We ran MS0 on a Te_Br center in MnFrBr3 (P63/mmc) (1 in 18) (remark: not the ground state) and found that its net spin moment of the cell is 29 μB and its largest spin moment on one atom is 4.529 μB.